Simulation summary

| compound | case | theory | remark | molecular adsorption energy (negative if bound) [eV] |
|---|---|---|---|---|
| amorphous Al2O3 film surface with an areal OH density of 7.2/nm² | tricarbonyl(cycloheptatriene)molybdenum adsorbed on a full inhibitor layer of acetylacetone (enol) (bound by Hacac + OH* → C5H7O2* + H2O; 3.6 per nm²), less one molecule per cell,, 1.11 nm² supercell | HSE06-D3(BJ)//r²SCAN+rVV10 | not checked against measurements; one patch of a glass that a learned potential made; the slab has a lower form | -0.73 |
| clean (0001) surface of ruthenium | H2 adsorbed on a full inhibitor layer of ethanethiol (bound by EtSH → C2H5S* + ½ H2; 6.3 per nm²), 1.57 nm² supercell | r²SCAN+rVV10 | this method missed its lab check on layers' densities and losses | -0.04 |
| bare TiN(100) | tetrakis(dimethylamido)zirconium adsorbed on a full inhibitor layer of acetylacetone (enol) (bound by Hacac → C5H7O2* + ½ H2; 3.4 per nm²), 1.78 nm² cell | optB88-vdW//r²SCAN+rVV10 | not checked against measurements; its electronic state is in doubt | -0.90 |
| clean (110) surface of molybdenum | bis(tert-butylimido)bis(dimethylamido)molybdenum adsorbed on a full inhibitor layer of butanethiol (bound by BuSH → C4H9S* + ½ H2; 5.9 per nm²), 1.54 nm² supercell | rev-vdW-DF2//r²SCAN+rVV10 | not checked against measurements | -0.56 |